1. Si, Ga-vacancy complex, charge 0, spin 1/2, about Cs symmetry, nucleus: Si with 4 Si at 2.35 to 2.36 Å, 3.83 Å from the atom with the most spin, mean of 2 alike: DD-PBE0 on HSE06 geometries (remark: the isotropic part lacks core polarization) A_iso(²⁹Si) -25.3 MHz, ²⁹Si dipolar hyperfine coupling T (A∥ = a_iso + 2T) -4.65 MHz